Calculated properties

diamond (C), substitutional beryllium paired with substitutional aluminum, charge +1, spin 1, about C3v symmetry, nucleus: C with 4 C at 1.50 to 1.55 Å, 1.5 Å from the atom with the most spin, mean of 3 alike by HSE → A(¹³C) principal value (smallest in magnitude) -4.53 MHz, principal ¹³C hyperfine coupling constant of intermediate magnitude -6.93 MHz, principal ¹³C hyperfine coupling constant of largest magnitude -7.22 MHz, core-polarization correction to the ¹³C Fermi-contact hyperfine coupling -0.01 MHz
zincblende SiC, platinum at the silicon position, 3C polytype, charge -1, spin 3/2, about Td symmetry, nucleus: C with 3 Si at 1.85 Å and 1 Pt at 2.07 Å, 2.07 Å from the atom with the most spin, mean of 4 alike by HSE → A(¹³C) principal value (smallest in magnitude) 1.41 MHz, principal ¹³C hyperfine coupling constant of intermediate magnitude 1.41 MHz, principal ¹³C hyperfine coupling constant of largest magnitude 20.6 MHz, core-polarization correction to the ¹³C Fermi-contact hyperfine coupling -9.18 MHz